Calculated properties

Task: estimate the r2SCAN+rVV10 result for anatase TiO₂ (101) (bulk I41/amd, free-standing slab, 6 cation layers) (2×1 lateral cell (39 Å²), no adsorbates, 1 substitutional Si at Ti sites, dopants in the subsurface cation layer) (remark: not checked against measurements).
Answer: mean effective coordination number of Si 5.9, mean bond length of Si 1.798 Å, mean Bader charge of Si 3.25 e and mean change in the bond vectors far from the dopants 0.01 Å